First-principles data

Fe2As3P (Pm) by r2SCAN -> C46 -2.4 GPa
YScMg6 (P4/mmm) by r2SCAN (remark: metallic, and in good metals electrons carry most of the heat) -> K/μ 1.43, longitudinal speed of sound 5.87 km s⁻¹, shear wave velocity 3.53 km s⁻¹, average elastic wave velocity v_m 3.90 km s⁻¹, Debye temperature T_D 406 K, minimum lattice thermal conductivity κ_min 0.88 W/(m K)
Zn3GaAl (C2/m) by r2SCAN -> ε_2 at 3 eV excluding the intraband (Drude) term 9.4, ε_2 at 5 eV excluding the intraband (Drude) term 2.0
Co2V2O7 (P2_1/c) by r²SCAN+U -> n(Co 3d) per atom summed over filled states 7.1, occupied Co 3d band centre relative to the VBM -2.55 eV, n(V 3d) per atom summed over filled states 2.9, occupied V 3d band centre relative to the VBM -3.92 eV, n(O 2p) per atom summed over filled states 4.9, occupied O 2p band centre relative to the VBM -3.27 eV